{"compound": "TaNi5Te2", "space_group": "No. 139", "method": "r2SCAN", "average volume per atom [Å³/atom]": 16.9}
{"compound": "CuCdAlTe3", "space_group": "No. 8", "method": "r²SCAN+rVV10", "average volume per atom [Å³/atom]": 29.4}
{"compound": "Zr4Mn3Fe3Co2", "space_group": "No. 166", "method": "r2SCAN", "average volume per atom [Å³/atom]": 15.2}
{"compound": "Y2Ru3Si3", "space_group": "P4/nmm", "method": "r2SCAN", "average volume per atom [Å³/atom]": 17.5}